According to r²SCAN+rVV10, a free-standing (100) film of 6 cation layers cut from monoclinic (P21/c) Hf0.5Zr0.5O2 (Hf and Zr in alternate planes, with 4 H2O taken up on each face per 27 Å² cell) (remark: not checked against measurements; some molecules are loosely bound and turn easily; sensitive to the arrangement of H) has a mean Bader charge of H2O bound to no cations (at the face with the higher vacuum level) of 0.00 e.